Computed values

| compound | symmetry | method | incompressibility [GPa] |
|---|---|---|---|
| O1 Sn2 Ti6 | P3̄m1 | PBEsol | 139 |